Simulation summary

MS0 gives Al3Co3WTi (P-4m2, No. 115) a mean density of states in a window of roughly ±0.4 eV centred on EF of 0.449 states/eV per atom, a spin polarisation in the vicinity of the Fermi level of -21.46 % and a largest on-site spin moment of 1.869 Bohr magnetons.

r2SCAN+SOC gives GaAgSc (P31m, No. 157) a mean density of states in a window of roughly ±0.4 eV centred on EF of 0.438 states/eV per atom.

DFT-LDA gives Sb on the Pb site (6-fold site) in shandite-type Pb2Rh3S2 (1/8 substitution) (remark: doubtful: the average over energy may be far from the value at the Fermi level itself, and can even change the other way) a mean density of states in a window of roughly ±0.4 eV centred on EF of 0.538 states/eV per atom.

HSE gives InHf3N2 (P6_3/mmc, No. 194) a mean density of states in a window of roughly ±0.4 eV centred on EF of 0.344 states/eV per atom.

vdW-DF2 predicts that a neutral Ge interstitial in Cu4PdCa2Ge3 (P-4m2, No. 115) (30 atoms/cell) has a mean density of states in a window of roughly ±0.4 eV centred on EF of 0.379 states/eV per atom.

r²SCAN predicts that the neutral Sb vacancy in GST-124 (R-3m, No. 166) (28 atoms/cell) has a mean density of states in a window of roughly ±0.4 eV centred on EF of 0.477 states/eV per atom.

GGA-PBEsol gives the neutral O vacancy (site 1 of 2) in Cr2YSrO8 (I-4m2, No. 119) (36 atoms/cell) a mean density of states in a window of roughly ±0.4 eV centred on EF of 0.451 states/eV per atom, a spin polarisation in the vicinity of the Fermi level of 70.25 % and a total magnetization of the cell of 4.966 Bohr magnetons.

r²SCAN gives neutral Sc on the Zr site in InZr2ScN (P4/mmm, No. 123) (30 atoms/cell) a mean density of states in a window of roughly ±0.4 eV centred on EF of 0.601 states/eV per atom.

vdW-DF3-opt1 predicts that the neutral Sr vacancy in Au4Pd2Sr (I4/mmm, No. 139) (28 atoms/cell) has a mean density of states in a window of roughly ±0.4 eV centred on EF of 0.461 states/eV per atom.

GGA-PBEsol predicts that Sb on the Se site in NiAg2Ba2O2Se2 (I4/mmm, No. 139) (1/8 substitution) has a mean density of states in a window of roughly ±0.4 eV centred on EF of 0.535 states/eV per atom, a spin polarisation in the vicinity of the Fermi level of -41.87 %, a total magnetization of the cell of 4.119 Bohr magnetons and a largest on-site spin moment of 0.970 Bohr magnetons.

PBEsol+SOC predicts that AlIr7 (Fm-3m, No. 225) has a mean density of states in a window of roughly ±0.4 eV centred on EF of 0.829 states/eV per atom.

DFT-LDA predicts that HfCu4Al (F-43m) has a mean density of states in a window of roughly ±0.4 eV centred on EF of 0.455 states/eV per atom.

GGA-PBEsol predicts that As on the N site (site 6 of 7) in Cr3Ti2Hf2N7 (R3m, No. 160) (4.76% As doping) (remark: doubtful) has a mean density of states in a window of roughly ±0.4 eV centred on EF of 0.382 states/eV per atom and a largest on-site spin moment of 2.054 Bohr magnetons.

r2SCAN-L gives Sb on the P site in RhLaP (I4_1md, No. 109) (1/10 substitution) a mean density of states in a window of roughly ±0.4 eV centred on EF of 0.583 states/eV per atom.

rMS-RPBEl gives Pt substituting for Ti in orthorhombic LaTiO3 (Pnma) (1 in 8) a mean density of states in a window of roughly ±0.4 eV centred on EF of 0.396 states/eV per atom.

DFT-LDA gives Au3RhNi2Ag6 (Cmmm, No. 65) a mean density of states in a window of roughly ±0.4 eV centred on EF of 0.980 states/eV per atom.

vdW-DF3-opt1 gives Nb2Hf2SeS3Te4 (P1, No. 1) (remark: doubtful: the average over energy may be far from the value at the Fermi level itself, and can even change the other way) a mean density of states in a window of roughly ±0.4 eV centred on EF of 0.492 states/eV per atom.

GGA-PBEsol predicts that Pt3PdSi4 (Pm, No. 6) has a mean density of states in a window of roughly ±0.4 eV centred on EF of 0.253 states/eV per atom, a GH of 75.88 GPa, a Hill-averaged Young's modulus of 200.9 GPa, a highest Gamma-point phonon wavenumber of the calculated cell of 403.8 cm⁻¹, a mixing energy relative to PtSi and PdSi in the Pnma structure of -6.842 meV per atom and a Poisson's ratio (Hill) of 0.324.

TM gives Fe4Cr3VTa8 (P4/mmm, No. 123) (remark: doubtful) a mean density of states in a window of roughly ±0.4 eV centred on EF of 0.687 states/eV per atom, a spin polarisation in the vicinity of the Fermi level of -28.59 % and a largest on-site spin moment of 0.901 Bohr magnetons.

r²SCAN predicts that a neutral V-on-Ru antisite in V6RuPd (Pm-3) (32-atom cell) has a mean density of states in a window of roughly ±0.4 eV centred on EF of 0.922 states/eV per atom.

GGA-PBEsol gives Zr on the Nb site in Co8MoNb2Ta (P-4m2, No. 115) (1/4 substitution) a mean density of states in a window of roughly ±0.4 eV centred on EF of 1.522 states/eV per atom.

GGA-PBEsol gives CrIn2S4 (Imma) a mean density of states in a window of roughly ±0.4 eV centred on EF of 0.311 states/eV per atom, a spin polarisation in the vicinity of the Fermi level of -4.83 % and a largest on-site spin moment of 2.820 Bohr magnetons.

r²SCAN predicts that the neutral Ir vacancy in Ir3Ca2Si (R-3m, No. 166) (24 atoms/cell) has a mean density of states in a window of roughly ±0.4 eV centred on EF of 0.506 states/eV per atom.

HISS gives Na on the Zr site in Zr3O (R-3c, No. 167) (1/24 substitution) a mean density of states in a window of roughly ±0.4 eV centred on EF of 0.369 states/eV per atom.

GGA-PBEsol predicts that InAgSr6 (Fmmm, No. 69) (remark: doubtful: it relaxed to a cell whose proportions differ from the given one's by over 8%) has a mean density of states in a window of roughly ±0.4 eV centred on EF of 0.966 states/eV per atom.

GGA-PBEsol gives Ir substituting for Ru in Ca2La2Ru (P2/m) (1 in 6) a mean density of states in a window of roughly ±0.4 eV centred on EF of 0.967 states/eV per atom.

DFT-LDA gives Pb on the Bi site in BiPd5Se (P4/mmm, No. 123) (1/4 substitution) (remark: doubtful: the average over energy may be far from the value at the Fermi level itself, and can even change the other way) a mean density of states in a window of roughly ±0.4 eV centred on EF of 0.608 states/eV per atom.

r²SCAN predicts that Ni on the Cu site (site 2 of 3) in eta2-CuAl (1/15 substitution) has a mean density of states in a window of roughly ±0.4 eV centred on EF of 0.196 states/eV per atom.

GGA-PBEsol predicts that Bi on the Sn site in Sn2Rh (I4/mcm, No. 140) (1/16 substitution) has a mean density of states in a window of roughly ±0.4 eV centred on EF of 0.391 states/eV per atom.

r²SCAN predicts that Cd on the Sn site in D019 SnTi3 (P6_3/mmc, No. 194) (1/6 substitution) has a mean density of states in a window of roughly ±0.4 eV centred on EF of 1.078 states/eV per atom.

rev-vdW-DF2 gives a neutral N interstitial in Ti5Si (R32) (24-atom cell) a mean density of states in a window of roughly ±0.4 eV centred on EF of 1.040 states/eV per atom.

BEEF-vdW predicts that the neutral Zr vacancy (site 3 of 4) in Zr3CN2 (P-6m2, No. 187) (36 atoms/cell) has a mean density of states in a window of roughly ±0.4 eV centred on EF of 0.326 states/eV per atom.